compound, case, method, magnetic moment of the Mn solute [μB]
Mn at the grain boundary of a Σ5 (001) twist bicrystal of fcc Cu, "Cu-site substitution, solute areal density 1.56 nm⁻²", PBEsol, 3.75